compound  space group  case  method  remark  result
InGaZnO4  P2/m  W on In's site next to a vacancy of Ga, with its cations ordered, on the In site with 6 O neighbours at a mean 2.19 Å, net spin 2 μB at charge +2 and 1 μB at charge +1  r2SCAN meta-GGA  one charge would lose its carrier to a band; such values missed their lab check  ħω_eff, charge state q = +2, along the +2/+1 configuration coordinate 20 meV; reorganisation energy λ for q = +1, starting at the q = +2 equilibrium geometry 0.46 eV; HR factor, q = +1, starting at the q = +2 geometry 14; ħω_eff, charge state q = +1, along the +2/+1 configuration coordinate 20 meV; emission linewidth at 0 K for electron capture by the +2 charge state 0.35 eV
monoclinic HfO2  P21/c  Mg on Hf's site next to Ti on Hf's site, net spin 0 μB at charge 0 and 1 μB at charge -1, in a metastable form at charge 0  HSE06 hybrid DFT  may be a broken-symmetry spin state; one charge is never the lowest (negative U); such values missed their lab check  ħω_eff, charge state q = 0, along the 0/-1 configuration coordinate 24 meV; reorganisation energy λ for q = -1, starting at the q = 0 equilibrium geometry 1.07 eV; HR factor, q = -1, starting at the q = 0 geometry 33; ħω_eff, charge state q = -1, along the 0/-1 configuration coordinate 26 meV